Computed values

DFT-PBEsol run on RbFeO6I (P312) finished: net magnetization = 0.2 μ_B/atom